We ran HSE06 on Na3TiP3O9N (P1, No. 1) and found that its sizes of the largest moments within atomic spheres (Ti) is 0.72 μB.